First-principles data

Q: What does N12 give for C2N2S2Se (Pnma) (at 1 GPa)?
A: The CBM effective mass is 0.77 m_0.

Task: estimate the r²SCAN+rVV10 result for SrMnCl4 (P2/m).
Answer: bulk modulus K 19 GPa

Q: What does r2SCAN meta-GGA give for ZrTi2V6 (C2/m) (at 5 gigapascals)?
A: The average volume per atom is 14.6 Å³ per atom.

Task: estimate the DFT (PBEsol) result for HfZrN2 (P-6m2).
Answer: average volume per atom 11.6 Å³ per atom

Q: What does r2SCAN meta-GGA give for Sc4AsSe3 (Cmmm)?
A: The cell length a is 7.766 Å, the cell length b is 10.96 Å, the c-axis lattice parameter is 3.863 Å, the mass density is 4.965 g/cm^3, the average distance from each atom to its closest neighbor is 2.700 Å and the shortest Se–X distance (X in the first shell) is 2.740 Å.

Q: What does r2SCAN meta-GGA give for K3AlF6 (I4/mmm)?
A: The CBM effective mass is 0.59 m_0.

Q: What does SevenNet-l3i5 (machine-learned potential) give for MgRu2CoC (P4/mmm)?
A: The bulk modulus K is 224 GPa.

Q: What does MACE-MPA-0 (machine-learned potential) give for La4PTe2O (P2/m)?
A: The lowest ω_opt(Γ) (< 0 if imaginary) is 51.10 cm⁻¹.